Computed values

Compound; Space group; System; Theory; Remark; Solute-induced change in volume ΔV per atom of scandium, referenced to the pure matrix [Å3]
W; Im-3m, #229; periodically ordered alloy containing 1 Sc_W per 16 W lattice sites, charge-neutral W15Sc cell with Pm-3m symmetry; r²SCAN; good to about 1 Å³; 2.1